Calculated properties

Calculations on a sheet of tin copper oxide (SnCuO$_{2}$) (in-plane uniaxial ε = -1.2%, ⊥ shortest lattice translation) with DFT-PBE yield a uniaxial stress, positive in tension of -0.679 N/m.